| formula | symmetry | case | functional | remark | result |
|---|---|---|---|---|---|
| vanadium nickel silicide (VNiSi) | Pnma, #62 | (100) slab, film thickness 11.8 Å | HSE06 | doubtful: it includes the strain energy of another functional's geometry | surface formation energy 3.18 J m-2 |
| zirconium ruthenium silicide (ZrRu₂Si₂) | I4/mmm, #139 | (100) slab, film thickness 8.1 Å | HISS | - | calculated VBM–CBM gap 0.00 eV |
| yttrium nickel aluminum germanide (Y₃NiAl₃Ge₂) | P31m, #157 | neutral Ge-on-Al antisite defect (Ge_Al), 27 atoms per supercell | PBEsol | - | N(E) within ~0.4 eV of EF 0.437 states/eV per atom |
| Ag2ClBr | Fmm2 | (010) surface, 5.9 Å film | HSE06 | - | surface formation energy 0.11 J m-2 |
| Al7As5Sb2 | Imm2 | - | PBEsol | - | calculated widest gap in the density of states around EF 0.545 eV; calculated energy gap between occupied and unoccupied states 0.545 eV |
| Hf-Ir-Ga compound Hf₅IrGa₂ | Fmmm, #69 | neutral interstitial Xe (Xeᵢ), 32-atom supercell, referenced to the pure elements | PBEsol | - | formation enthalpy 7.25 eV |
| PdNi3In6 | P3m1 | (11-20) surface, 4.4 Å film | HSE06 | - | calculated VBM–CBM gap 0.00 eV |
| Sr-Mg-Au-Sn compound Sr₃Mg₂Au₃Sn | Amm2, #38 | - | PBEsol | - | average volume per atom 25.5 A^3/atom |
| Pd-Sn compound PdSn | P6₃/mmc, #194 | (101̄0) slab, film thickness 14.1 Å | HSE06 | - | work function φ 4.19 eV |
| Sc-V-Au compound ScVAu₄ | P4/mmm, #123 | - | r2SCAN | - | magnetization M 0.33 Bohr magnetons per atom |
| α-lithium oxide(311) surface | - | film thickness 13.8 Å | r2SCAN | - | conduction band minimum below the vacuum level 1.21 eV |
| AsBiBr₄Sb₂Sr₈ | Pm, #6 | - | MACE-MPA-0 (machine-learned potential) | - | bulk modulus B0 20 GPa |